First-principles data

With DFT-PBE, we obtain for a neutral hafnium vacancy defect (Vac_Hf) in trigonal Ti2HfCN2 (P3m1) (24-atom supercell) a density of states N(E) averaged over approximately E_F ± 0.4 eV of 0.273 states/eV per atom.

Calculations on WCuAl4 (Cmme) with DFT-PBEsol yield a density of states N(E) averaged over approximately E_F ± 0.4 eV of 0.460 states/eV per atom.

Calculations on a neutral beryllium antisite on the gallium site (Be_Ga) in hexagonal Be3Ga (P-6m2) (48-atom supercell) with DFT-PBEsol yield a density of states N(E) averaged over approximately E_F ± 0.4 eV of 0.220 states/eV per atom.

Calculations on tungsten replacing vanadium (W_V) in rhombohedral VTaC2 (R-3m) (with 14.3% tungsten) with DFT (LDA) yield a density of states N(E) averaged over approximately E_F ± 0.4 eV of 0.405 states/eV per atom.

With DFT-PBE, we obtain for orthorhombic Nb3CN2 (Amm2) a density of states N(E) averaged over approximately E_F ± 0.4 eV of 0.419 states/eV per atom.

With RPBE, we obtain for a neutral Nb vacancy (site 1 of 3) in TaNbCN (Pm) (24-atom cell) a density of states N(E) averaged over approximately E_F ± 0.4 eV of 0.336 states/eV per atom.

Calculations on cobalt replacing silicon (Co_Si) (site 1 of 3) in monoclinic Ni4GeSi3 (Pm) (1-in-12 replacement) with DFT-PBE yield a density of states N(E) averaged over approximately E_F ± 0.4 eV of 0.376 states/eV per atom, a spin polarisation of the electronic states near the Fermi level of -20.86 %, a net spin magnetic moment per cell of 1.99 Bohr magnetons and a largest single-site spin moment (m_max) of 1.701 Bohr magnetons.

Calculations on tetragonal ZrCuSiAs (P4/nmm) with DFT-PBEsol yield a density of states N(E) averaged over approximately E_F ± 0.4 eV of 0.192 states/eV per atom.

Calculations on a neutral titanium vacancy defect (Vac_Ti) in monoclinic HfTiS2Se2 (P2/m) (24-atom supercell) with DFT (LDA) yield a density of states N(E) averaged over approximately E_F ± 0.4 eV of 0.445 states/eV per atom.

Calculations on tantalum replacing tungsten (Ta_W) in alpha-tungsten monoboride (with 12.5% tantalum) with DFT-PBE yield a density of states N(E) averaged over approximately E_F ± 0.4 eV of 0.303 states/eV per atom.

Calculations on silver replacing palladium (Ag_Pd) in pyrite-type palladium diselenide (1-in-8 replacement) with DFT (r2SCAN) yield a density of states N(E) averaged over approximately E_F ± 0.4 eV of 0.532 states/eV per atom.

Calculations on cadmium replacing gold (Cd_Au) in rhombohedral AuAg (R-3m) (with 25% cadmium) with DFT-PBE yield a density of states N(E) averaged over approximately E_F ± 0.4 eV of 0.295 states/eV per atom.